DFT results

Q: What does MACE-MPA-0 (machine-learned potential) give for TaW<sub>2</sub>Ti (Imm2)?
A: The bulk modulus K is 232 GPa.

Task: estimate the PET-OMat-S (machine-learned potential) result for In<sub>3</sub>Ge (I4/mmm) (remark: doubtful: it relaxed to a cell whose proportions differ from the given one's by over 8%).
Answer: bulk modulus K 47 GPa